DFT results

monoclinic Hg3BiClI2 (space group No. 6), at the lattice parameters of Cd3BiClI2 by r²SCAN -> mean nearest-neighbour (NN) spacing 2.753 Å, average distance from the Hg site to its 4 nearest neighbors 2.910 Å
rhombohedral NaBiSSe (space group No. 160) by SCAN+rVV10 -> calculated bandgap 1.51 eV